DFT results

Compound & Symmetry & System & Method & Result \\
\hline
zircon (ZrSiO₄) & - & +4.5% isotropic strain within the (110) plane & DFT-PBEsol & energy relative to the unstrained cell 40.73 meV/atom; mean in-plane stress, positive in tension 12.88 GPa \\
trigonal InGaAlN₃ & P3m1 & +2% strain along the [0001] axis, no transverse cell relaxation & DFT-r2SCAN & energy relative to the unstrained cell 5.539 meV/atom; uniaxial stress, positive in tension 7.358 GPa \\
Ga2Al2N3P & Cmm2 & +1.5% biaxial strain in the (001) plane & MS0 & energy relative to the unstrained cell 4.465 meV/atom; mean in-plane stress, positive in tension 3.741 GPa \\
orthorhombic MgAl₂O₄ & Cmcm & under uniaxial strain of +1.5% in the [100] direction & PET-OMAD-S (machine-learned potential) & energy relative to the unstrained cell 2.622 meV/atom; uniaxial stress, positive in tension 6.441 GPa \\
orthorhombic Bi₂SiO₅ & Cmc2₁ & under +1.2% shear between [001] and [010] & DFT-PBEsol & energy relative to the unstrained cell 0.319 meV/atom; shear stress 0.616 GPa \\
tetragonal SrCu₂Te₂ & I4/mmm & under uniaxial strain of -2.4% in the [100] direction & PET-MAD-S 1.6+D3(BJ) (machine-learned potential) & energy relative to the unstrained cell 4.461 meV/atom; uniaxial stress, positive in tension -2.522 GPa \\
low quartz (SiO₂) & - & under uniaxial strain of +1.5% in the [0001] direction & PET-OMat-S+D3(BJ) (machine-learned potential) & energy relative to the unstrained cell 0.881 meV/atom; uniaxial stress, positive in tension 1.490 GPa \\
orthorhombic SiGe & Imm2 & under biaxial strain of -2.4% in the (001) plane, other dimensions fixed & GFN1-xTB (tight binding) & energy relative to the unstrained cell 15.96 meV/atom; mean in-plane stress, positive in tension -4.646 GPa \\
tetragonal Sc₃CoIn₂ & P4/mmm & under biaxial strain of +2.4% in the (110) plane, other dimensions fixed & PET-OMat-S (machine-learned potential) & energy relative to the unstrained cell 12.47 meV/atom; mean in-plane stress, positive in tension 3.858 GPa \\
tetragonal Sr₂PtH₄ & I4/mmm & +1% isotropic strain within the (001) plane & DFT-PBEsol & energy relative to the unstrained cell 0.740 meV/atom; mean in-plane stress, positive in tension 0.965 GPa \\
orthorhombic CaPtPb₂O₆ & Cmmm & under uniaxial strain of +1.5% in the [100] direction & MS-B86bl & energy relative to the unstrained cell 1.453 meV/atom; uniaxial stress, positive in tension 2.272 GPa \\
trigonal Sc₂O₂S & P-3m1 & under uniaxial strain of -4.5% in the [0001] direction & LAK & energy relative to the unstrained cell 18.19 meV/atom; uniaxial stress, positive in tension -9.285 GPa \\
monoclinic KCuH₂ & C2/m & under uniaxial strain of +2% in the [001] direction & PET-MAD-S 1.6+D3(BJ) (machine-learned potential) & energy relative to the unstrained cell 0.840 meV/atom; uniaxial stress, positive in tension 0.881 GPa \\
monoclinic ZrMo₂O₈ & C2/c & +2% strain along the [100] axis, no transverse cell relaxation & DFT-PBEsol & energy relative to the unstrained cell 2.966 meV/atom; uniaxial stress, positive in tension 3.610 GPa \\
tetragonal Cs₂TlVSe₄ & I-42m & under uniaxial strain of -1.5% in the [110] direction & DFT (LDA) & energy relative to the unstrained cell 0.035 meV/atom; uniaxial stress, positive in tension -0.028 GPa \\
trigonal BaSrAl₂Ga₂O₈ & P-3 & -0.5% isotropic strain within the (0001) plane & r²SCAN+SOC & energy relative to the unstrained cell 0.519 meV/atom; mean in-plane stress, positive in tension -1.189 GPa \\
delafossite AgInO₂ & R-3m & under uniaxial strain of +2.4% in the [1-100] direction & optB86b-vdW & energy relative to the unstrained cell 3.336 meV/atom; uniaxial stress, positive in tension 3.026 GPa \\
orthorhombic Ga₂AlN₂P & Imm2 & +1.5% isotropic strain within the (100) plane & MACE-MPA-0 (machine-learned potential) & energy relative to the unstrained cell 4.244 meV/atom; mean in-plane stress, positive in tension 3.195 GPa \\
rhombohedral Ti₂Pt₂GeSi & R3m & -2% isotropic strain within the (0001) plane & MACE-MPA-0 (machine-learned potential) & energy relative to the unstrained cell 11.85 meV/atom; mean in-plane stress, positive in tension -5.443 GPa \\
rhombohedral HgZn₃Se₂Te₂ & R3m & +2% strain along the [1-100] axis, no transverse cell relaxation & DFT-PBEsol & energy relative to the unstrained cell 2.542 meV/atom; uniaxial stress, positive in tension 1.539 GPa \\
montroydite (HgO) & Pnma & +2% isotropic strain within the (001) plane & DFT (LDA) & energy relative to the unstrained cell 3.162 meV/atom; mean in-plane stress, positive in tension 1.842 GPa \\
tetragonal Ta₅Pd₂ & I4/mmm & +0.8% isotropic strain within the (001) plane & EAM (force field) & energy relative to the unstrained cell 1.091 meV/atom; mean in-plane stress, positive in tension 1.258 GPa \\
hexagonal GeSi₃ & P-6m2 & -3% isotropic strain within the (0001) plane & Tersoff (force field) & energy relative to the unstrained cell 25.09 meV/atom; mean in-plane stress, positive in tension -6.697 GPa \\
rock-salt CaO & Fm-3m & -1% biaxial strain in the (111) plane & PET-OMAD-S (machine-learned potential) & energy relative to the unstrained cell 2.023 meV/atom; mean in-plane stress, positive in tension -2.402 GPa \\